HoNiSi2(131) slab in #63 by r²SCAN => adsorption energy of whole NH3 in r2SCAN -1.08 eV
As3STh4(121) slab in #13 by r²SCAN => adsorption energy of whole NH3 in r2SCAN -0.99 eV
Ba in Im-3m, (110) surface by r²SCAN => adsorption energy of whole NH3 in r2SCAN -0.52 eV
B2NbTi(001) slab in #38 by r²SCAN => adsorption energy of whole NH3 in r2SCAN -1.08 eV